Compound & Space group & System & Theory & Remark & Result \\
\hline
molybdenum phosphide & #187 & cleavage fracture on (11-20) planes, WC-type, cleaved between atomic planes spaced 1.62 Å apart, both surfaces Mo/P-terminated & r²SCAN & r2SCAN probably overstates the clean faces' magnetism & largest local moment μ$_{max}$ for a cleavage gap opened by 1.4 Å without relaxation 0.75 Bohr magnetons; largest local moment μ$_{max}$ for a cleavage gap opened by 1.9 Å without relaxation 1.01 Bohr magnetons; largest local moment μ$_{max}$ for a cleavage gap opened by 2.6 Å without relaxation 0.98 Bohr magnetons; largest local moment μ$_{max}$ for a cleavage gap opened by 3.6 Å without relaxation 0.99 Bohr magnetons; largest site magnetic moment with the two halves moved rigidly far apart 1.01 Bohr magnetons \\
nickel & #225 & freestanding [100]-oriented nanowire, 1 nm in diameter,, 26 atoms in one repeat length & GGA-PBEsol & a lower magnetic state may have been missed & largest atomic moment, m$_{max}$ 0.78 Bohr magnetons; minimum local magnetic moment (negative if antiparallel to the largest) 0.65 Bohr magnetons; net magnetic moment per 26-atom cell (sum of atomic moments) 18.20 Bohr magnetons \\
Co & P63/mmc & cleavage through a sheet of interstitial He in the (0001) plane, 4.78 He per nm² or 1 per 4 primitive cells of the plane, neutral cell, cut between atomic planes 1.98 Å apart & GGA-PBEsol & - & largest local moment μ$_{max}$ for a cleavage gap opened by 0.25 Å without relaxation 1.76 Bohr magnetons; largest local moment μ$_{max}$ for a cleavage gap opened by 0.45 Å without relaxation 1.80 Bohr magnetons; largest local moment μ$_{max}$ for a cleavage gap opened by 0.52 Å without relaxation 1.81 Bohr magnetons; largest local moment μ$_{max}$ for a cleavage gap opened by 0.65 Å without relaxation 1.82 Bohr magnetons; largest local moment μ$_{max}$ for a cleavage gap opened by 0.9 Å without relaxation 1.84 Bohr magnetons; largest local moment μ$_{max}$ for a cleavage gap opened by 1.4 Å without relaxation 1.84 Bohr magnetons \\
intermetallic Ru$_2$Al$_3$ & #139 & free-standing (110) slab, 0.44 nm thick,, number of atomic layers N = 2 & PBEsol on rescaled r²SCAN geometries & functionals differ widely on its moments & largest atomic moment, m$_{max}$ 0.00 Bohr magnetons \\